Calculated properties

* monoclinic SnSiO4 (space group #4), +1.6% biaxial strain in the (100) plane, other dimensions held: GGA-PBE strain-induced change in total energy 1.029 meV per atom, mean in-plane stress (negative in compression) 0.827 GPa
* trigonal W2Re2S5Se3 (space group #156): PW91 electronic DOS in a window of about ±0.4 eV centered on the Fermi energy 0.373 states/eV per atom
* NaNbOH3 (space group P-1): SevenNet-l3i5 (machine-learned potential) (remark: doubtful: it relaxed to a cell whose proportions differ from the given one's by over 8%) formation energy -0.59 eV atom⁻¹
* CaCuOSe (space group Cmcm): WC formation energy -1.44 eV atom⁻¹
* monoclinic Ge2SiN4 (space group #11), +0.75% biaxial strain in the (001) plane: DFT-LDA calculated band gap 3.35 eV
* Sb2RuFeO6 (space group R3): PET-OMat-S (machine-learned potential) bulk modulus K 49 GPa
* rhombohedral GaAlNP (space group #160), at 10 GPa: r2SCAN meta-GGA calculated band gap 0.00 eV
* trigonal Al2Cu (space group #164), +1.5% uniaxial strain along [1-100]: PET-MAD-S 1.6 (machine-learned potential) lowest Γ-point phonon frequency excluding acoustic modes (imaginary reported as negative) 155.4 cm-1